Calculated properties

[BEEF-vdW] Fe4Pt4Ni(100) surface [I4/mmm], 16.1 Å film: work function = 5.05 eV
[HSE06] PtPd4Cu4(001) surface [I4/mmm], 3.7 Å film: work function = 4.77 eV
[PBEsol] Zr2Si(100) surface [I4/mmm], 7.7 Å film: work function = 3.58 eV
[r2SCAN+rVV10] Pt6Ni5P(010) surface [Immm], 10.4 Å film: work function = 5.29 eV